First-principles data

1. monoclinic Ba-Zn-Sn compound BaZnSn2 (#15): AM05 (remark: doubtful) mean density of states in a window of roughly ±0.4 eV centred on EF 0.289 states/eV per atom
2. A15 Nb3Si (Pm-3n), Bi substituting for Si, 25% Bi: r2SCAN+rVV10 mean density of states in a window of roughly ±0.4 eV centred on EF 0.962 states/eV per atom
3. tetragonal barium palladium zinc arsenide Ba2Pd4ZnAs3 (#115), palladium-site platinum (site 2 of 3), 1/16 substitution: r2SCAN (remark: doubtful: the cells may differ in a second way, such as a distortion that only some of them made, so their differences needn't come from the stated change) mean density of states in a window of roughly ±0.4 eV centred on EF 0.457 states/eV per atom
4. tetragonal Co-Pd-Zn compound CoPdZn6 (#123), palladium-site gold, 1/4 substitution: PBEsol mean density of states in a window of roughly ±0.4 eV centred on EF 0.509 states/eV per atom
5. HfZr2TaSe8 (P2/m): r2SCAN mean density of states in a window of roughly ±0.4 eV centred on EF 0.290 states/eV per atom
6. tetragonal Ti-Mo-Al compound Ti4Mo3Al9 (#123), neutral titanium monovacancy (site 2 of 3), supercell size: 32 atoms: MS-PBEl mean density of states in a window of roughly ±0.4 eV centred on EF 0.602 states/eV per atom
7. tetragonal Pt-Cu-Al compound Pt3Cu2Al10 (#139), neutral antisite aluminum on the platinum sublattice (site 1 of 2), supercell size: 30 atoms: r2SCAN mean density of states in a window of roughly ±0.4 eV centred on EF 0.318 states/eV per atom
8. monoclinic Fe4Co4Si3Ge (#6): vdW-DF-cx mean density of states in a window of roughly ±0.4 eV centred on EF 0.998 states/eV per atom, spin polarization P close to the Fermi level -43.52 %, largest local spin magnetic moment μ_spin 2.215 Bohr magnetons